a-In-Si-O (In:Si = 5:1) containing an H_i defect was studied in HISS (remark: a learned potential made the glass; not checked against measurements; in r2SCAN it would probably ionise first at some sites), where its standard deviation of the minimum single-jump activation energy across sites (H hopping among metals, charge -1) equals 0.27 eV.
An O atom (bonded to 2 In, 1 Ga and 1 Zn; 3.03 Å from the defect) at an O vacancy holding two H (charge +2; as one H on metal and a hydroxyl; the missing O was bonded to 1 In, 2 Ga and 1 Zn; nearest metals Ga at 1.7 Å, Zn at 2.0 Å, In at 2.2 Å, Ga at 2.9 Å and In at 3.8 Å) in a-InGaZnO (In:Ga:Zn = 2:1:1) was studied in LAK on r2SCAN geometries (remark: such values missed their lab check; a learned potential made the glass; the sign means little, as η is near 1), where its C_Q(¹⁷O) equals -2.05 MHz.
The etch step (*Si)GeBr3 + H(g) → *Si• + GeHBr3(g) (H• breaking the last Ge-Si back bond, from the Ge side) on H-terminated Si(111) with one H per top-layer Si atom (surface unit cell of 1.15 nm²) was studied in rev-vdW-DF2//r2SCAN+rVV10 (remark: r2SCAN+rVV10 missed its lab check on barriers; its electronic state is in doubt; semilocal DFT tends to lower or remove radicals' barriers), where its reverse barrier height referenced to the adsorbed products equals 0.99 eV.
The reaction O-In(acac)2* + H2O → O-In(OH)(acac)* + Hacac (co-reactant's ligand exchange; following O-H* + In(acac)3 → O-In(acac)2* + Hacac; the grafted In is bonded to one O and one OH of the surface) on α-cristobalite SiO2(101) surface with 4.9 single silanol groups/nm² (1.63 nm² surface cell) was studied in r2SCAN+rVV10, where its E_HOMO − E_vac of the slab after the reaction step with any gaseous product removed equals -6.44 eV, its energy of the slab's lowest unoccupied state relative to the vacuum level after reaction and removal of any gas-phase product equals -2.65 eV and its change in outward dipole moment per cell from the pre-reaction to the post-reaction surface (any gaseous product removed) equals 0.36 e Å.
A Zn atom (with a share of the trapped electrons; neighbours O at 1.94, 1.94 and 2.03 Å; nearest metal Ga at 2.36 Å; 5.75 Å from the defect) at interstitial H (charge -1; as a hydroxyl; nearest metals Ga at 2.4 Å, Zn at 2.5 Å, Zn at 2.5 Å, Ga at 2.8 Å and Ga at 3.0 Å) in amorphous oxide of Ga and Zn in the atomic ratio 1:1 was studied in DFT (r2SCAN) (remark: a learned potential made the glass; metals trap two of the electrons), where its defect-induced increase in the s-electron population of the atom's sphere equals 0.06.
gaseous Ti(CH3S)I3 was studied in ωB97X-D3(BJ), where its permanent dipole moment equals 2.01 D.
the reaction RuCp2* → Ru(Cp)* + (Cp)* on Ru(10-11) was studied in optB88-vdW//rev-vdW-DF2 (remark: the same calculation in rev-vdW-DF2 missed its lab check; the saddle is mainly another motion than the bond's breaking), where its transition-state energy referenced to the vapour-phase reactant equals -0.03 eV.
Within rev-vdW-DF2, a single scandium solute atom on a substitutional site 2.2 Å below the (111) surface of rhodium is found to have a vertical offset of Sc above the highest atoms of the clean substrate of -2.08 Å, a deviation of the scandium atom from the regular lattice position of 0.08 Å, a distance from the scandium atom to its nearest rhodium neighbor of 2.66 Å, a Sc Bader charge of 1.44 e and a maximum atomic displacement d_max in the host of 0.07 Å.
A C atom (in a molecule with no bond to the surface; bonded to H, 2 C and Pt; one of 4 alike) of intact adsorbed Pt(MeCp)Me3 on hydroxylated α-Al2O3(0001) surface with 15.3 bridging OH groups per nm² (at a coverage of 0.73/nm²) was studied in r2SCAN ΔSCF on r2SCAN+rVV10 geometries (remark: not checked against measurements), where its core-level C 1s binding-energy shift (relative to C bonded to H, 2 C and Pt in gaseous Pt(MeCp)Me3, a mean over 4 such atoms) equals -0.82 eV, its initial-state part of the C 1s shift (relative to C bonded to H, 2 C and Pt in gaseous Pt(MeCp)Me3, a mean over 4 such atoms) equals -0.13 eV and its final-state (screening) part of the C 1s shift (relative to C bonded to H, 2 C and Pt in gaseous Pt(MeCp)Me3, a mean over 4 such atoms) equals -0.69 eV.
The recoil ejection of SiF(NH2) from the surface of β-Si3N4(0001) with 6.0 NH2 and 6.0 NH per nm², then modified (added HF: 0.7 per nm²) (kick along the outward normal to the group SiF(NH2) as a whole, which has 2 Si-N bonds to the surface and whose Si lies 1.57 Å below the highest atom, 1.50 nm² cell at 0 K) was studied in DFT (r2SCAN) (remark: not checked against measurements), where its frozen-geometry removal energy E_rem of neutral SiF(NH2) equals 8.57 eV.
Within transition-state theory with Eckart tunneling on r2SCAN-D4//ωB97X-D3(BJ), the gas-phase ligand-exchange reaction Ti(CH3)Cl3 + Zn(C2H5)2 → Ti(C2H5)Cl3 + Zn(C2H5)(CH3) (remark: not checked against measurements; a lower saddle may exist) is found to have a log₁₀ of the rate coefficient in cm³ molecule⁻¹ s⁻¹ at 100 °C in the high-pressure limit of -19.3, a log₁₀ of the rate coefficient in cm³ molecule⁻¹ s⁻¹ at 200 °C in the high-pressure limit of -18.7, a log₁₀ of the rate coefficient in cm³ molecule⁻¹ s⁻¹ at 300 °C in the high-pressure limit of -18.2 and a log₁₀ of the rate coefficient in cm³ molecule⁻¹ s⁻¹ at 400 °C in the high-pressure limit of -17.9.
Within RPBE on rescaled PBEsol geometries, a suspended (111)-oriented film, 1.13 nm in thickness, of Pt (space group Fm-3m) (slab of 5 atomic layers, ordered N adlayer (7.5 atoms/nm²) on the top surface) (remark: not checked against measurements) is found to have an energy of adsorption per nitrogen atom from 1/2 N2, negative when bound, neglecting zero-point vibrations of 1.01 eV.
Within rev-vdW-DF2, the elementary step Ni(CO)* → CO* + Ni* on an Al/Ni-terminated NiAl(110) slab carrying 4.3 preadsorbed Al(CH3) per nm² (0.94 nm² surface supercell) (remark: this method puts whole depositions too far uphill) is found to have a reaction energy with each species adsorbed separately of 0.62 eV.
Within harmonic transition-state theory on r2SCAN+rVV10//rev-vdW-DF2, the reaction SiH3CH3* → CH3* + SiH3* on Si-terminated C54-TiSi2(111) precovered with 8.8 Si per nm² (1.36 nm² cell) (remark: the same calculation in rev-vdW-DF2 missed its lab check on clean surfaces' barriers) is found to have a log10 of the forward rate constant in s⁻¹ at 200 °C of -5.6, a log10 of the forward rate constant in s⁻¹ at 300 °C of -2.6, a log10 of the forward rate constant in s⁻¹ at 400 °C of -0.5, a common logarithm of the rate constant of the back reaction in s⁻¹ per site, at 300 °C and unit coverages of -8.8 and a log₁₀ of the surface reaction probability per collision from the gas phase at 300 °C of -15.1.
An O atom (bonded to 2 Ga and 1 Zn at 1.84 to 2.01 Å) in a-InGaZnO (In:Ga:Zn = 1:1:2) (melt-quench model no. 7, without defects) was studied in HSE06 on r2SCAN geometries (remark: such values missed their lab check; a learned potential made the glass), where its C_Q(¹⁷O) equals 5.59 MHz.
A missing Al atom neighboring a Si-for-Al substitution in rhombohedral LaAlO3 (charge -2, atom: O with 1 Al at 1.81 Å and 4 La at 2.40 to 2.71 Å, 2.0 Å from the defect) was studied in HSE06 ΔSCF on r2SCAN geometries (remark: such values missed their lab check), where its O 1s core-level binding energy shift from the defect-free crystal equals -1.08 eV.